Within DFT-HSE06, Al(i)[0] in cubic VAl12 (Im-3, cubic) (52-atom supercell, Al-rich conditions) (remark: doubtful: it includes the strain energy of another functional's geometry) is found to have a formation energy of 1.72 eV.